First-principles data

Crystal  Symmetry  expt.  Functional  Result
BiPb2  No. 164  -  r2SCAN  crystallographic density Dx 11.02 g cm⁻³; formation energy ΔEcp relative to the most competing phases 84 meV atom⁻¹; cohesive energy 2.55 eV atom⁻¹; Fermi-level density of states 0.54 per eV per atom
zinc blende GeC  No. 216  -  r2SCAN  crystallographic density Dx 5.90 g cm⁻³; formation energy ΔEcp relative to the most competing phases 368 meV atom⁻¹; cohesive energy 5.38 eV atom⁻¹
CuIrY  No. 74  -  MS2  crystallographic density Dx 11.40 g cm⁻³; Fermi-level density of states 0.52 per eV per atom
Cu2MgO4  I41/amd  -  r²SCAN+U  crystallographic density Dx 4.57 g cm⁻³; formation energy ΔEcp relative to the most competing phases 102 meV atom⁻¹
TiRe4N3  P-6m2  -  revTPSS  crystallographic density Dx 15.95 g cm⁻³; Fermi-level density of states 0.26 per eV per atom
Li5TaO5  C2/m  -  r2SCAN  crystallographic density Dx 4.61 g cm⁻³; formation energy ΔEcp relative to the most competing phases 4 meV atom⁻¹; cohesive energy 5.26 eV atom⁻¹
Sn2Cu3Si3P6  No. 217  -  r²SCAN+rVV10  crystallographic density Dx 4.66 g cm⁻³; formation energy ΔEcp relative to the most competing phases 61 meV atom⁻¹; cohesive energy 4.08 eV atom⁻¹
Ga2Y  No. 191  -  r2SCAN  crystallographic density Dx 6.07 g cm⁻³; formation energy ΔEcp relative to the most competing phases -63 meV atom⁻¹; cohesive energy 4.04 eV atom⁻¹; Fermi-level density of states 0.36 per eV per atom
GaTlCs2Te4  No. 15  -  r2SCAN  crystallographic density Dx 5.05 g cm⁻³; formation energy ΔEcp relative to the most competing phases 5 meV atom⁻¹; cohesive energy 2.73 eV atom⁻¹
Hg3SeS2  No. 5  -  r2SCAN  crystallographic density Dx 7.84 g cm⁻³; formation energy ΔEcp relative to the most competing phases 3 meV atom⁻¹; cohesive energy 1.87 eV atom⁻¹
W3Mg2O8  No. 186  -  r²SCAN+U  crystallographic density Dx 8.40 g cm⁻³; formation energy ΔEcp relative to the most competing phases 81 meV atom⁻¹
GaNiScLi  No. 216  -  r2SCAN  crystallographic density Dx 5.29 g cm⁻³; formation energy ΔEcp relative to the most competing phases 26 meV atom⁻¹; cohesive energy 3.76 eV atom⁻¹; Fermi-level density of states 0.82 per eV per atom
CeSrBaO4  No. 26  -  r2SCAN  crystallographic density Dx 5.82 g cm⁻³; formation energy ΔEcp relative to the most competing phases 17 meV atom⁻¹; cohesive energy 6.02 eV atom⁻¹
Pd3NiO6  No. 26  -  r²SCAN+U  crystallographic density Dx 7.16 g cm⁻³; formation energy ΔEcp relative to the most competing phases 66 meV atom⁻¹; Fermi-level density of states 0.21 per eV per atom
Ti6Si2B  No. 189  -  r2SCAN  crystallographic density Dx 4.48 g cm⁻³; formation energy ΔEcp relative to the most competing phases -21 meV atom⁻¹; cohesive energy 5.53 eV atom⁻¹; Fermi-level density of states 0.51 per eV per atom
(SF3)(BF4)  P23  -  r²SCAN+rVV10  crystallographic density Dx 2.23 g cm⁻³; formation energy ΔEcp relative to the most competing phases 19 meV atom⁻¹; cohesive energy 4.10 eV atom⁻¹
Be3MgGe4S8Cl8  No. 9  -  r2SCAN  crystallographic density Dx 2.45 g cm⁻³; formation energy ΔEcp relative to the most competing phases 19 meV atom⁻¹; cohesive energy 3.68 eV atom⁻¹
InCd14Na  No. 38  -  r2SCAN  crystallographic density Dx 7.97 g cm⁻³; formation energy ΔEcp relative to the most competing phases 37 meV atom⁻¹; cohesive energy 1.16 eV atom⁻¹; Fermi-level density of states 0.28 per eV per atom
VRuO4  No. 13  -  r2SCAN  crystallographic density Dx 5.13 g cm⁻³; formation energy ΔEcp relative to the most competing phases 376 meV atom⁻¹; cohesive energy 5.28 eV atom⁻¹
Ir2Rh3Sr2B4  No. 69  -  r2SCAN  crystallographic density Dx 9.55 g cm⁻³; formation energy ΔEcp relative to the most competing phases 37 meV atom⁻¹; cohesive energy 5.98 eV atom⁻¹; Fermi-level density of states 0.40 per eV per atom
SrCa2Pt2Zn2P4  P-3m1  -  r2SCAN  crystallographic density Dx 6.09 g cm⁻³; formation energy ΔEcp relative to the most competing phases 25 meV atom⁻¹; cohesive energy 4.13 eV atom⁻¹; Fermi-level density of states 0.25 per eV per atom
CuCa2TeO6  No. 14  -  r²SCAN+U  crystallographic density Dx 5.19 g cm⁻³
güggenite (MgCu2O3)  -  -  r²SCAN+U  crystallographic density Dx 5.57 g cm⁻³; formation energy ΔEcp relative to the most competing phases 19 meV atom⁻¹
ZnCdSiTe4  No. 82  -  r²SCAN+rVV10  crystallographic density Dx 5.34 g cm⁻³; cohesive energy 2.87 eV atom⁻¹
Ga12NiO19  No. 12  -  r2SCAN  crystallographic density Dx 5.98 g cm⁻³; formation energy ΔEcp relative to the most competing phases 38 meV atom⁻¹; cohesive energy 4.90 eV atom⁻¹
Ti2HfB6  No. 166  -  r²SCAN+rVV10  crystallographic density Dx 6.97 g cm⁻³; formation energy ΔEcp relative to the most competing phases 25 meV atom⁻¹; cohesive energy 7.13 eV atom⁻¹; Fermi-level density of states 0.11 per eV per atom
Bi6Mg5CaBa3  No. 157  -  r2SCAN  crystallographic density Dx 5.71 g cm⁻³; formation energy ΔEcp relative to the most competing phases 21 meV atom⁻¹; cohesive energy 2.88 eV atom⁻¹
SnZrCdS4  No. 74  -  r²SCAN+rVV10  crystallographic density Dx 4.47 g cm⁻³; formation energy ΔEcp relative to the most competing phases 83 meV atom⁻¹; cohesive energy 4.37 eV atom⁻¹; Fermi-level density of states 0.16 per eV per atom
BiSn3Hg4Ra8  No. 123  -  r2SCAN  crystallographic density Dx 8.01 g cm⁻³; formation energy ΔEcp relative to the most competing phases 80 meV atom⁻¹; cohesive energy 2.22 eV atom⁻¹; Fermi-level density of states 0.53 per eV per atom
RhSbSe  No. 29  RhSbSe (pyrite type, P213): density 8.56 g/cm³ (298 K, ordered, X-ray density)  r2SCAN  crystallographic density Dx 8.36 g cm⁻³; formation energy ΔEcp relative to the most competing phases -129 meV atom⁻¹; cohesive energy 4.14 eV atom⁻¹
Y3Se4  Cmmm  -  r2SCAN  crystallographic density Dx 5.12 g cm⁻³; formation energy ΔEcp relative to the most competing phases -2 meV atom⁻¹; cohesive energy 5.38 eV atom⁻¹; Fermi-level density of states 0.25 per eV per atom
Cd2AuInTe4  Pmn21  -  r²SCAN+rVV10  crystallographic density Dx 6.46 g cm⁻³; formation energy ΔEcp relative to the most competing phases 46 meV atom⁻¹; cohesive energy 2.76 eV atom⁻¹